Relaxed structures from a DFT study of interstitial Cu at the Ga core of the Frank partial of vacancy type in GaAs (F-43m)

They can include metastable forms and reference structures, such as a clean host or a free molecule. Learned potentials proposed many of the starting structures, and made any amorphous part.

The defect in the dipole's cell (As308CuGa308, charge -1), relaxed in r2SCAN:
617
Lattice="21.3215 -21.2769 -1.8854 20.0624 21.2769 1.9412 0 0 16.0337" pbc="T T T"
As 23.978 -11.871 0.049
Ga 26.298 -11.033 0.028
As 26.299 -8.572 0.032
Ga 28.547 -7.6 0.008
As 33.081 -7.453 0.029
Ga 7.865 -6.642 0.043
As 28.538 -5.191 0.023
Ga 24.007 -4.532 0.039
As 7.912 -4.175 0.034
Ga 30.592 -3.86 0.035
As 35.303 -3.731 0.044
Ga 10.275 -3.619 -0.035
Ga 3.36 -2.961 0.029
As 24.054 -2.099 0.039
Ga 29.535 -1.699 0.009
Ga 26.327 -1.234 -0.003
As 3.503 -0.476 0.042
As 37.736 -0.351 0.045
As 19.116 -18.338 0.088
Ga 21.503 -17.577 0.091
As 21.59 -15.114 0.07
Ga 23.95 -14.336 0.059
Ga 16.956 -14.096 0.075
As 17.007 -11.633 0.068
Ga 19.353 -10.946 0.063
Ga 12.429 -10.408 0.075
As 19.382 -8.497 0.061
As 12.444 -7.956 0.087
Ga 21.705 -7.752 0.051
Ga 14.812 -7.394 0.057
Ga 35.281 -6.258 0.052
As 21.709 -5.308 0.052
As 14.841 -4.964 0.059
Ga 17.185 -4.329 0.065
Ga 37.656 -2.848 0.054
As 17.218 -1.91 0.087
Ga 19.527 -1.172 0.065
Ga 12.683 -0.599 0.09
Ga 14.94 2.118 0.213
As 12.586 1.734 0.861
Ga 9.478 7.572 1.796
As 7.367 6.181 1.937
As 14.087 7.655 1.926
As 9.54 10.031 1.876
Ga 11.689 11.336 1.913
Ga 27.469 -14.291 2.034
As 27.483 -11.786 2.038
Ga 29.694 -10.62 2.016
As 29.77 -8.159 2.028
Ga 25.159 -7.754 2.038
Ga 31.904 -6.795 2.041
As 25.158 -5.3 2.04
Ga 27.421 -4.373 2.021
As 31.927 -4.29 2.027
As 4.505 -3.844 2.032
Ga 6.891 -3.174 2.043
Ga 34.076 -2.948 2.042
As 27.699 -1.935 2.02
Ga 22.94 -1.244 2.039
As 7.163 -0.67 2.033
As 34.115 -0.307 2.034
Ga 4.816 0.311 2.024
Ga 38.967 0.458 2.049
Ga 31.971 1.017 1.952
As 22.966 1.182 2.039
Ga 25.275 1.95 2.016
As 4.974 2.813 2.006
As 32.175 3.493 2.011
Ga 7.383 3.605 2.011
Ga 34.561 4.044 2.019
As 25.293 4.355 2.022
As 18.528 4.524 2.045
Ga 27.641 4.905 2.018
Ga 20.814 5.304 2.026
As 34.66 6.526 2.01
As 27.725 7.341 2.008
As 20.84 7.743 1.995
Ga 30.101 7.858 2.004
Ga 23.154 8.478 1.997
Ga 16.329 8.584 1.966
As 30.124 10.311 1.999
As 23.186 10.92 1.983
As 16.308 11.027 1.95
Ga 25.526 11.598 1.988
Ga 18.611 11.866 1.966
As 25.564 14.044 1.977
As 18.642 14.322 1.955
Ga 20.981 15.102 1.967
As 21.053 17.562 1.958
As 22.687 -18.407 2.098
Ga 17.952 -17.485 2.092
As 25.126 -15.149 2.065
As 18.071 -15.007 2.079
Ga 20.434 -14.273 2.076
As 20.487 -11.81 2.066
As 13.546 -11.341 2.069
Ga 22.825 -11.041 2.055
Ga 15.9 -10.719 2.072
As 22.848 -8.581 2.053
As 15.921 -8.27 2.072
As 8.958 -7.577 2.053
Ga 18.268 -7.624 2.065
Ga 11.306 -6.971 2.061
As 18.289 -5.188 2.07
As 11.321 -4.491 2.065
Ga 20.603 -4.457 2.058
Ga 13.727 -4.118 2.064
As 20.648 -2.019 2.058
As 13.688 -1.724 2.071
Ga 16.06 -1.074 2.079
As 16.242 1.317 2.09
Ga 18.508 2.094 2.06
Ga 13.981 5.259 2.13
As 11.561 4.752 2.524
As 12.735 1.493 3.38
As 10.85 6.887 3.675
Ga 29.594 -1.693 3.801
Ga 12.895 8.282 3.91
As 12.895 10.717 3.926
As 15.155 14.253 3.944
As 17.515 17.601 3.948
As 19.978 20.876 3.947
Ga 26.287 -11.031 4.043
As 26.293 -8.567 4.045
As 12.446 -7.944 4.043
Ga 28.529 -7.572 4.025
As 33.086 -7.463 4.049
As 28.535 -5.167 4.026
Ga 24.007 -4.537 4.046
Ga 30.6 -3.863 4.028
As 35.3 -3.731 4.049
Ga 3.358 -2.963 4.028
As 24.031 -2.105 4.043
Ga 26.301 -1.266 4.019
As 3.502 -0.48 4
Ga 1.169 0.396 3.994
As 30.587 0.531 3.986
Ga 35.384 0.527 4.036
As 26.352 1.126 4.028
Ga 21.845 2.02 4.048
Ga 15.026 2.115 4.026
As 8.556 2.609 4.042
As 35.631 3.056 4.029
Ga 3.757 3.649 3.992
As 21.903 4.453 4.037
Ga 31.131 4.47 4.036
Ga 24.21 5.189 4.04
Ga 17.42 5.346 4.048
As 31.209 6.928 4.014
Ga 33.575 7.478 4.017
As 24.267 7.618 4.002
As 17.432 7.78 3.99
Ga 26.607 8.267 3.985
Ga 19.727 8.586 4
As 26.641 10.7 3.986
As 19.747 11.034 3.977
Ga 29.015 11.242 3.998
Ga 15.132 11.773 3.954
Ga 22.072 11.793 3.985
As 22.121 14.249 3.974
Ga 24.474 14.961 3.983
Ga 17.471 15.131 3.957
Ga 19.88 18.399 3.957
As 19.118 -18.339 4.1
Ga 21.506 -17.58 4.103
As 21.59 -15.116 4.083
Ga 23.949 -14.34 4.073
Ga 16.951 -14.105 4.081
As 23.972 -11.872 4.061
As 17.004 -11.641 4.073
Ga 19.352 -10.949 4.071
Ga 12.435 -10.396 4.058
As 19.381 -8.501 4.068
Ga 21.705 -7.757 4.058
Ga 14.81 -7.374 4.082
Ga 7.861 -6.648 4.059
Ga 35.284 -6.26 4.058
As 21.709 -5.313 4.061
As 14.832 -4.939 4.091
Ga 17.181 -4.327 4.075
As 7.901 -4.18 4.064
Ga 37.654 -2.847 4.063
As 17.221 -1.908 4.065
Ga 19.528 -1.166 4.054
Ga 12.691 -0.79 4.13
As 37.728 -0.349 4.053
Ga 8.241 0.106 4.148
As 19.547 1.264 4.091
As 28.739 4.104 4.061
As 15.16 4.507 4.091
Ga 10.267 -3.652 4.171
Ga 11.032 3.1 4.244
Ga 28.572 1.799 4.737
As 10.34 -1.236 4.812
Ga 9.561 7.338 5.793
As 9.605 9.888 5.838
As 7.353 6.146 5.903
As 13.992 7.531 5.944
Ga 11.69 11.317 5.928
Ga 27.502 -14.31 6.048
As 27.495 -11.799 6.036
Ga 29.723 -10.659 5.96
As 29.782 -8.178 6.007
Ga 31.898 -6.774 6.04
Ga 27.454 -4.411 6.047
As 31.91 -4.253 6.041
As 4.471 -3.858 6.04
Cu 29.266 -0.317 6.029
As 34.155 -0.334 6.048
Ga 4.669 0.333 6.027
Ga 31.985 0.892 6.041
Ga 25.21 1.904 6.04
As 4.955 2.817 5.996
As 32.168 3.418 6.028
Ga 7.379 3.598 6.016
Ga 34.546 4.027 6.033
As 25.327 4.334 6.028
Ga 27.649 5.058 6.023
Ga 20.798 5.292 6.044
As 34.653 6.512 6.024
As 27.709 7.452 6.011
As 20.852 7.734 6
Ga 30.106 7.876 6.014
Ga 16.244 8.519 5.986
Ga 23.163 8.477 6.004
As 30.131 10.328 6.006
As 23.187 10.917 5.99
As 16.284 10.983 5.965
Ga 25.531 11.577 5.996
Ga 18.59 11.845 5.977
As 25.564 14.029 5.99
As 18.631 14.308 5.965
Ga 20.972 15.095 5.973
As 21.048 17.557 5.963
As 22.698 -18.405 6.112
Ga 17.95 -17.484 6.1
As 25.143 -15.149 6.075
As 18.068 -15.005 6.088
Ga 20.43 -14.272 6.084
As 20.486 -11.808 6.075
As 13.536 -11.321 6.075
Ga 22.823 -11.037 6.066
Ga 15.898 -10.732 6.077
As 22.848 -8.577 6.063
As 15.922 -8.289 6.074
Ga 25.158 -7.746 6.051
As 8.972 -7.584 6.062
Ga 18.266 -7.629 6.073
Ga 11.355 -7.098 6.075
As 25.164 -5.289 6.053
As 18.284 -5.195 6.075
As 11.406 -4.672 6.081
Ga 20.597 -4.462 6.065
Ga 13.739 -4.014 6.098
Ga 6.836 -3.174 6.059
Ga 34.088 -2.953 6.053
As 20.624 -2.027 6.067
As 27.574 -1.95 6.054
As 13.838 -1.571 6.138
Ga 22.926 -1.257 6.055
Ga 16.183 -1.033 6.086
As 6.919 -0.65 6.08
Ga 38.976 0.457 6.058
As 22.927 1.17 6.051
As 16.043 1.369 6.131
Ga 18.373 2.11 6.079
As 18.499 4.535 6.072
Ga 13.887 5.083 6.077
As 12.103 3.44 6.382
As 10.366 -1.193 7.34
Ga 28.575 1.799 7.334
As 10.706 6.877 7.85
Ga 12.823 8.214 7.939
As 12.88 10.673 7.937
Ga 26.299 -11.031 8.045
As 26.3 -8.569 8.049
Ga 28.551 -7.603 8.028
As 33.078 -7.448 8.047
As 7.912 -4.175 8.05
Ga 10.275 -3.62 7.981
Ga 3.36 -2.961 8.046
Ga 8.31 0.209 7.968
Ga 1.17 0.398 8.034
As 8.59 2.818 8.036
As 35.631 3.053 8.038
Ga 3.777 3.65 8.003
As 28.737 4.109 7.992
As 21.912 4.45 8.042
Ga 31.131 4.471 8.015
Ga 24.216 5.187 8.019
As 31.209 6.93 8.018
Ga 33.571 7.491 8.023
As 24.265 7.616 8.014
As 17.442 7.78 7.985
Ga 26.605 8.264 8.035
Ga 19.735 8.582 7.994
As 26.638 10.696 8.012
As 19.748 11.03 7.982
Ga 29.009 11.24 8.011
Ga 15.11 11.766 7.959
Ga 22.072 11.789 7.991
As 22.113 14.242 7.98
As 15.151 14.252 7.953
Ga 24.462 14.951 7.987
Ga 17.469 15.133 7.965
As 17.517 17.604 7.956
Ga 19.887 18.404 7.966
As 20.004 20.88 7.956
As 19.116 -18.338 8.106
Ga 21.503 -17.576 8.108
As 21.591 -15.113 8.087
Ga 23.95 -14.335 8.076
Ga 16.955 -14.096 8.092
As 23.978 -11.87 8.066
As 17.006 -11.634 8.085
Ga 19.353 -10.947 8.08
Ga 12.429 -10.409 8.092
As 19.381 -8.498 8.077
As 12.444 -7.956 8.103
Ga 21.703 -7.754 8.068
Ga 14.811 -7.394 8.074
Ga 7.865 -6.642 8.059
Ga 35.28 -6.257 8.069
As 21.707 -5.311 8.068
As 28.549 -5.19 8.052
As 14.841 -4.964 8.075
Ga 24.005 -4.534 8.06
Ga 17.184 -4.329 8.082
Ga 30.603 -3.864 8.056
As 35.3 -3.729 8.065
Ga 37.654 -2.846 8.072
As 24.027 -2.102 8.069
As 17.22 -1.911 8.104
Ga 26.293 -1.256 8.075
Ga 19.529 -1.173 8.085
Ga 12.684 -0.598 8.106
As 3.502 -0.476 8.058
As 37.729 -0.349 8.063
As 30.583 0.529 8.088
Ga 35.385 0.525 8.061
As 26.354 1.135 8.053
As 19.553 1.258 8.053
Ga 21.849 2.017 8.058
Ga 10.7 4.377 8.142
As 15.102 4.521 8.119
Ga 17.376 5.349 8.081
Ga 14.941 2.118 8.23
Ga 29.585 -1.7 8.264
As 12.586 1.734 8.878
Ga 9.478 7.572 9.813
As 14.087 7.655 9.941
As 9.54 10.032 9.893
Ga 11.688 11.34 9.929
Ga 29.694 -10.62 10.033
As 29.77 -8.159 10.05
Ga 27.421 -4.371 10.048
As 4.505 -3.845 10.049
As 7.163 -0.67 10.049
Ga 4.816 0.311 10.04
As 4.974 2.813 10.023
As 32.174 3.491 10.041
Ga 7.383 3.605 10.028
Ga 34.56 4.043 10.041
As 25.293 4.355 10.043
Ga 27.642 4.904 10.037
Ga 20.814 5.304 10.045
As 7.367 6.181 9.953
As 34.659 6.525 10.029
As 27.725 7.341 10.017
As 20.84 7.742 10.012
Ga 30.101 7.857 10.025
Ga 23.154 8.477 10.014
Ga 16.329 8.584 9.982
As 30.124 10.311 10.014
As 23.186 10.92 9.999
As 16.308 11.027 9.966
Ga 25.526 11.597 10.006
Ga 18.611 11.866 9.982
As 25.564 14.044 9.994
As 18.642 14.322 9.972
Ga 20.981 15.102 9.983
As 21.052 17.562 9.975
As 22.687 -18.407 10.115
Ga 17.95 -17.485 10.109
As 25.126 -15.149 10.082
As 18.071 -15.007 10.096
Ga 20.434 -14.273 10.093
Ga 27.469 -14.291 10.05
As 20.487 -11.81 10.083
As 27.482 -11.785 10.055
As 13.549 -11.336 10.086
Ga 22.825 -11.04 10.072
Ga 15.902 -10.716 10.089
As 22.848 -8.581 10.069
As 15.922 -8.268 10.089
Ga 25.159 -7.754 10.057
As 8.958 -7.577 10.069
Ga 18.269 -7.623 10.083
Ga 11.306 -6.97 10.077
Ga 31.904 -6.794 10.063
As 25.158 -5.3 10.059
As 18.289 -5.188 10.086
As 11.321 -4.491 10.081
Ga 20.603 -4.456 10.076
As 31.926 -4.289 10.059
Ga 13.727 -4.117 10.081
Ga 6.891 -3.175 10.059
Ga 34.075 -2.948 10.067
As 20.646 -2.019 10.082
As 27.698 -1.934 10.059
As 13.688 -1.723 10.088
Ga 22.937 -1.244 10.075
Ga 16.06 -1.074 10.096
As 34.114 -0.307 10.063
Ga 38.967 0.459 10.066
Ga 31.968 1.015 10.122
As 22.966 1.182 10.068
As 16.242 1.317 10.107
Ga 25.275 1.95 10.069
Ga 18.508 2.094 10.079
As 18.528 4.524 10.062
Ga 13.981 5.259 10.146
As 11.561 4.751 10.541
As 12.734 1.493 11.397
As 10.85 6.886 11.691
Ga 12.895 8.282 11.925
As 12.894 10.716 11.941
Ga 28.524 -7.569 12.044
Ga 3.358 -2.963 12.045
As 3.503 -0.48 12.016
Ga 1.171 0.396 12.01
Ga 15.025 2.115 12.042
As 35.631 3.055 12.049
Ga 3.757 3.649 12.008
As 31.212 6.938 12.034
Ga 33.577 7.483 12.036
As 24.268 7.62 12.019
As 17.432 7.781 12.007
Ga 26.61 8.263 12.002
Ga 19.727 8.586 12.016
As 26.643 10.697 12.001
As 19.747 11.034 11.994
Ga 29.015 11.244 12.014
Ga 15.132 11.773 11.97
Ga 22.073 11.793 12.001
As 22.121 14.249 11.99
As 15.155 14.253 11.961
Ga 24.474 14.961 12
Ga 17.471 15.131 11.973
As 17.514 17.601 11.964
Ga 19.88 18.399 11.973
As 19.978 20.876 11.962
As 19.119 -18.339 12.116
Ga 21.505 -17.58 12.12
As 21.59 -15.116 12.1
Ga 23.948 -14.34 12.09
Ga 16.952 -14.102 12.098
As 23.971 -11.874 12.078
As 17.006 -11.639 12.09
Ga 26.286 -11.033 12.06
Ga 19.353 -10.948 12.088
Ga 12.436 -10.393 12.075
As 26.291 -8.571 12.063
As 19.382 -8.499 12.085
As 12.447 -7.942 12.059
Ga 21.706 -7.755 12.076
As 33.087 -7.468 12.066
Ga 14.811 -7.372 12.099
Ga 7.862 -6.648 12.076
Ga 35.283 -6.262 12.076
As 21.71 -5.311 12.077
As 28.524 -5.171 12.053
As 14.833 -4.937 12.108
Ga 24.008 -4.534 12.067
Ga 17.182 -4.326 12.092
As 7.901 -4.181 12.08
Ga 30.587 -3.856 12.051
As 35.302 -3.733 12.069
Ga 37.654 -2.848 12.08
As 24.049 -2.102 12.072
As 17.219 -1.907 12.083
Ga 29.529 -1.694 12.068
Ga 19.526 -1.165 12.076
Ga 26.325 -1.248 12.088
Ga 12.69 -0.791 12.147
As 37.733 -0.35 12.071
As 30.565 0.495 12.066
Ga 35.391 0.523 12.063
As 26.397 1.14 12.067
As 19.545 1.265 12.11
Ga 21.843 2.022 12.072
As 8.555 2.609 12.059
As 28.739 4.102 12.06
As 15.16 4.507 12.108
As 21.906 4.455 12.056
Ga 31.126 4.482 12.06
Ga 24.213 5.192 12.063
Ga 17.42 5.347 12.065
Ga 10.268 -3.652 12.187
Ga 8.241 0.106 12.164
Ga 11.032 3.099 12.262
As 10.34 -1.237 12.828
Ga 28.623 1.808 12.814
Ga 9.562 7.337 13.81
As 7.353 6.146 13.919
As 9.604 9.886 13.855
Ga 11.691 11.313 13.945
Ga 29.723 -10.659 13.977
As 29.78 -8.179 14.023
Ga 4.669 0.333 14.044
As 4.955 2.817 14.013
As 32.168 3.419 14.045
Ga 7.379 3.599 14.033
Ga 34.538 4.032 14.05
As 25.337 4.34 14.045
Ga 27.668 5.05 14.04
As 34.656 6.516 14.041
As 27.711 7.448 14.028
As 13.992 7.531 13.96
As 20.852 7.735 14.017
Ga 30.105 7.885 14.03
Ga 16.244 8.519 14.002
Ga 23.164 8.479 14.021
As 30.132 10.334 14.023
As 23.188 10.919 14.007
As 16.284 10.983 13.981
Ga 25.533 11.575 14.013
Ga 18.59 11.845 13.994
As 25.565 14.028 14.007
As 18.631 14.307 13.981
Ga 20.972 15.095 13.99
As 21.048 17.557 13.979
As 22.698 -18.405 14.129
Ga 17.949 -17.484 14.116
As 25.143 -15.149 14.092
As 18.068 -15.005 14.105
Ga 20.43 -14.272 14.101
Ga 27.503 -14.31 14.065
As 20.485 -11.809 14.092
As 27.495 -11.8 14.053
As 13.539 -11.316 14.092
Ga 22.822 -11.038 14.083
Ga 15.901 -10.729 14.094
As 22.847 -8.579 14.08
As 15.924 -8.286 14.091
Ga 25.157 -7.749 14.068
As 8.972 -7.583 14.08
Ga 18.268 -7.627 14.09
Ga 11.356 -7.097 14.092
Ga 31.899 -6.78 14.057
As 25.16 -5.296 14.069
As 18.286 -5.193 14.092
As 11.406 -4.672 14.098
Ga 20.599 -4.461 14.082
Ga 27.426 -4.371 14.062
As 31.913 -4.268 14.059
Ga 13.739 -4.014 14.115
As 4.471 -3.858 14.057
Ga 6.837 -3.173 14.076
Ga 34.085 -2.951 14.07
As 20.627 -2.026 14.084
As 27.741 -1.939 14.063
Ga 22.928 -1.254 14.074
Ga 16.181 -1.033 14.103
As 6.919 -0.65 14.096
As 34.15 -0.329 14.065
Ga 38.982 0.456 14.075
Ga 31.965 0.888 14.057
As 22.936 1.173 14.068
As 16.04 1.369 14.148
Ga 25.221 1.911 14.056
Ga 18.37 2.111 14.096
As 18.499 4.537 14.089
Ga 13.886 5.082 14.094
Ga 20.798 5.294 14.061
As 13.837 -1.571 14.155
As 12.103 3.439 14.399
Ga 28.624 1.813 15.291
As 10.366 -1.192 15.357
As 10.707 6.876 15.867
Ga 8.311 0.209 15.985
As 30.562 0.496 16.045
As 26.398 1.151 16.048
Ga 3.777 3.65 16.02
As 28.739 4.111 16.027
Ga 31.126 4.486 16.025
Ga 24.219 5.19 16.031
As 31.212 6.942 16.031
Ga 33.574 7.498 16.038
As 24.266 7.619 16.031
As 17.442 7.781 16.002
Ga 12.824 8.213 15.956
Ga 19.735 8.583 16.011
As 12.881 10.671 15.954
As 26.639 10.694 16.03
As 19.748 11.031 15.999
Ga 29.009 11.241 16.028
Ga 15.111 11.765 15.976
Ga 22.072 11.789 16.008
As 15.152 14.25 15.97
As 22.113 14.243 15.997
Ga 24.462 14.951 16.003
Ga 17.47 15.132 15.981
As 17.519 17.603 15.972
Ga 19.888 18.403 15.983
As 20.008 20.88 15.972
Ga 1.171 0.398 16.051
Ga 35.393 0.521 16.067
As 19.551 1.259 16.067
Ga 21.847 2.019 16.068
As 8.59 2.818 16.053
As 35.631 3.053 16.051
As 15.102 4.522 16.136
As 21.914 4.452 16.058
Ga 17.375 5.35 16.098
Ga 26.608 8.26 16.051
Ga 10.701 4.376 16.159
